Calculations on Cu2GaBS4 (I-4) with r²SCAN shifted to the HSE06 gap yield a static refractive index n(0) of 2.61, an optical dielectric constant of 6.83, a refractive index n (λ = 589 nm) of 2.77, a birefringence Δn at long wavelengths of 0.008, a 589 nm birefringence of 0.004 and an Abbe number (ν$_d$) of 13. Calculations on RbAlVF$_6$ (rubidium aluminum vanadium fluoride) (Imma) with r²SCAN+U shifted to the HSE06 gap yield a static refractive index n(0) of 1.43, an optical dielectric constant of 2.06, a refractive index n (λ = 589 nm) of 1.44, a birefringence Δn at long wavelengths of 0.012, a 589 nm birefringence of 0.014 and an Abbe number (ν$_d$) of 88.